DFT results

Mo4GaTe8 (F-43m) was studied in PBEsol (remark: doubtful: it includes the strain energy of another functional's geometry), where its energy of formation equals -0.24 eV per atom. Within PBEsol, As2 Ga4 N1 P1 (I-4) is found to have a volume of 18.6 Å³ per atom. Ir5 Re3 (Pmm2) was studied in MACE-MPA-0 (machine-learned potential), where its bulk modulus equals 394 GPa. YC3O6H3 (R3m) was studied in PBEsol, where its calculated band gap equals 3.80 eV. Within r2SCAN+D3(BJ), sulfur (S) (P3_221) (+1.5% (0001) biaxial strain) is found to have a mean electron mass of 0.68 electron masses. Al1 As1 Ga1 N1 (Pmm2) (same cell size and shape as GaAlNP) was studied in PBE, where its density of states within about 0.2 eV of the Fermi level equals 0.149 states/eV per atom. zinc-blende aluminum phosphide (F-43m) (same cell size and shape as GaP) was studied in rSCAN, where its hole mass (harmonic mean over directions) equals 0.361 m_e. Within GW (G0W0 from LDA), 1T-tin diselenide is found to have a calculated smallest direct gap of 1.255 eV. As measured, SnSe2 (P-3m1) has a smallest direct gap of 1.62 eV (CdI2 type (C6), direct transition, optical absorption). ordered InP0.75As0.25 (Amm2) (+1.5% [100]/[001] shear strain) was studied in PBE (remark: doubtful: the gap is so narrow that the bands may be crossed or inverted), where its calculated smallest direct gap equals 0.105 eV. LiVW2O9 (P-3m1) was studied in r2SCAN, where its largest spin moment on one atom equals 0.000 μB. Within PET-MAD-S 1.6+D3(BJ) (machine-learned potential), TiSn2S4Se2 (P3m1) is found to have a lowest optical phonon at the zone centre (negative if imaginary) of 23.55 cm⁻¹. Within r2SCAN, Au5Cu3Sn8 (C2/m) (+0.75% biaxial strain in the (001) plane) is found to have a density of states within about 0.4 eV of the Fermi level of 0.334 states/eV per atom, an energy relative to the unstrained cell of 0.965 meV/atom and a mean in-plane stress, positive in tension of 0.911 GPa.